DFT results

| compound | symmetry | system | method | result |
|---|---|---|---|---|
| Au3Pd | I4/mmm | -1.5% uniaxial strain along [001] | EAM (force field) | volume 16.4 Å^3/atom |
| NiFeB | Fmmm | -3% biaxial strain in the (010) plane, other dimensions held | optB88-vdW | net spin moment 0.50 μB/atom |
| Ga2In2AsSb3 | R3m | - | PBE+D3(BJ) | volume 30.6 Å^3/atom |
| nevskite (bismuth monoselenide) | P-3m1 | +1% biaxial strain in the (0001) plane, other dimensions held | r2SCAN+D3(BJ) | strain-induced change in total energy 1.910 meV atom⁻¹; mean biaxial stress (tension positive) 1.052 GPa |